Crystal & Symmetry & Functional & Result \\
\hline
Sb(ClO$_2$)Cl$_2$ & C2/c, monoclinic & r2SCAN+D4 & cell volume per atom 25.4 Å³/atom \\
Cs$_2$HfTe$_3$ & Cmcm, orthorhombic & HSE06 hybrid DFT & calculated direct band gap 1.68 eV \\
YPt$_2$Al & P6$_3$/mmc, hexagonal & r2SCAN meta-GGA & density 11.27 g cm⁻³; cohesive energy per atom 6.03 eV per atom; N(E$_F$) 0.49 per eV per atom \\
BeClF & I$\bar{4}$, tetragonal & HSE06 hybrid DFT & calculated energy gap 7.76 eV \\